First-principles data

[r²SCAN] BiInO₆Sr₂ (P2₁/c, no. 14): E_hull = 0.0 meV atom⁻¹, cohesive energy per atom = 4.69 eV per atom, mass per unit volume = 6.95 g/cm3, SOC-corrected formation energy = -2.107 eV per atom
[r²SCAN] GaNa₄Np₃S₈ (R3̄m, no. 166): closest Ga–S contact distance = 2.63 Å, closest Np–S contact distance = 2.78 Å, closest Na–S contact distance = 2.90 Å
[r²SCAN] scheelite-type INaO₄: m_n* parallel to the (001) plane = 0.58 m0, electron effective mass along the c axis = 0.59 m0
[r²SCAN] AlH₂Rb (Pnma, no. 62): number of electrons in occupied 4p states per Rb atom = 6.0, band center ε_4p − E_VBM of occupied Rb states = -12.42 eV, number of electrons in occupied 3p states per Al atom = 2.3, band center ε_3p − E_VBM of occupied Al states = -2.63 eV, number of electrons in occupied 1s states per H atom = 1.2, band center ε_1s − E_VBM of occupied H states = -4.30 eV
[r²SCAN] Fe₂Sb₃Te (Pm, no. 6): C46 = -1.0 GPa
[r²SCAN] Ba2Pt3Ga (Pmm2): N(E_F) = 0.50 per eV per atom
[r²SCAN] Na2Sr3PuO6 (C2/m): volume = 15.5 Å^3/atom
[r²SCAN+rVV10 shifted to the HSE06 gap] AlBr₆Na₃ (Cmc2₁, no. 36): refractive index n_a at 589 nm = 1.72, refractive index n_b at 589 nm = 1.72, refractive index at 589 nm for light polarized along c = 1.73
[r²SCAN] Na₂O₆PdTe (P3̄1c, no. 163): enthalpy of formation = -1.29 eV per atom
[HSE06] CaFeMg₁₄O₁₆ (Pmmm, no. 47): calculated energy gap = 3.36 eV
[r²SCAN] Li2CuScO4 (I-4m2): volume = 9.2 Å^3/atom
[r²SCAN] ScCoRhGa (F-43m): calculated energy gap = 0.00 eV
[r²SCAN+U shifted to the HSE06 gap] Co₃O₁₂P₃Sr (Imma, no. 74): long-wavelength refractive index = 1.89, optical permittivity ε_opt = 3.57, 589 nm refractive index = 2.36, long-wavelength refractive-index anisotropy = 0.135, refractive-index anisotropy at 589 nm = 0.750, energy at which direct absorption first reaches 1 per micrometre = 1.83 eV
[r²SCAN] AgO₆V₂ (P1̄, no. 2): slope of E_g versus pressure = -28.4 meV/GPa, calculated volumetric deformation potential of the energy gap = 2.40 eV, calculated slope of the minimum direct gap vs. ln(V/V_0) = 0.66 eV, logarithmic derivative of the magnetic moment with respect to volume = 1.59, bulk modulus −V(∂P/∂V) = 84.4 GPa
[HSE06] Li3LuI6 (C2): calculated direct band gap = 4.40 eV, bandgap calculated with spin–orbit coupling (SOC) = 3.95 eV, calculated minimum direct band gap with spin-orbit coupling = 4.24 eV
[r²SCAN] IrMgRuV (F4̄3m, no. 216): closest Mg–Ru contact distance = 2.62 Å, closest V–Ir contact distance = 2.62 Å, closest V–Ru contact distance = 2.62 Å
[r²SCAN] In₉Mn₂ (P2₁/c, no. 14): volume = 23.6 Å^3/atom
[r²SCAN] F₆KRb₂Tl (C2/m, no. 12): enthalpy of formation = -2.66 eV per atom
[HSE06] K2Sc2Sb2O (I4/mmm): calculated energy gap = 0.45 eV
[r²SCAN] Al₂GaGe (R3m, no. 160): closest Ga–Ge contact distance = 2.64 Å, closest Al–Ge contact distance = 2.65 Å, closest Ga–Al contact distance = 2.67 Å
[r²SCAN] CuNi₂Pt₃ (P4/mmm, no. 123): resistivity × MFP, worst axis = 9.72 ×10⁻¹⁶ Ω m², spin polarization of the current = 36 %
[r²SCAN+rVV10 shifted to the HSE06 gap] ordered Ba₀.₅Sr₀.₅Te (P4/mmm, no. 123): refractive index for 589 nm light polarised normal to the c axis = 2.53, refractive index at 589 nm for light polarized along c = 2.52
[r²SCAN+rVV10] RbS₂SeSiTl (C2/m, no. 12): n-type DOS effective mass = 1.8 m0, CB effective density of states at room temperature = 5.9e+19 cm^-3, energy distance from the lowest conduction band to the next = 0.76 eV, effective hole mass = 1.0 m0, density-of-states mass m_d* for holes = 3.5 m0, effective DOS N_v (T = 300 K) = 1.7e+20 cm^-3
[r²SCAN] FeMg₂Y₂ (I4/mmm, no. 139): N(E_F) = 0.69 per eV per atom
[r²SCAN with spin–orbit coupling] MnRhGe (Ima2): magnetocrystalline anisotropy energy per unit volume = 0.23 MJ/m³, MCA energy = 0.064 meV per magnetic atom, magnetic anisotropy field H_K = 0.55 T, magnetic hardness parameter κ = 0.50, BH_max limit = 228 kJ/m³, spin magnetization = 1.07 T
[r²SCAN+rVV10] HgS₄Tl₈ (R3̄m, no. 166): imaginary part of the interband dielectric function at 3 eV = 13, imaginary part of the interband dielectric function at 5 eV = 6.0
[HSE06] Cl₂F₂Rb₂Sn (I4/mmm, no. 139): calculated energy gap = 3.16 eV
[r²SCAN] Al₈Cu₄Nd (I4/mmm, no. 139) (remark: 4f levels left out): calculated energy gap = 0.00 eV
[r²SCAN+rVV10] NpS₆Tl₈ (R3̄, no. 148): E_hull = 31 meV atom⁻¹, cohesive energy per atom = 3.53 eV per atom, mass per unit volume = 7.88 g/cm3, SOC-corrected formation energy = -0.647 eV per atom
[r²SCAN+rVV10] Br₅GeK₂Li (Cmc2₁, no. 36): mean Bader basin volume V_Bader of K = 21.4 Å3, mean Bader basin volume V_Bader of Li = 3.8 Å3, mean Bader basin volume V_Bader of Ge = 18.1 Å3, mean Bader basin volume V_Bader of Br = 39.9 Å3
[r²SCAN] AlLa₂O₆Rh (Fm3̄m, no. 225): bulk elastic modulus = 209 GPa
[r²SCAN] C₆CoMn₂₂ (Fm3̄m, no. 225): enthalpy of formation = 0.01 eV per atom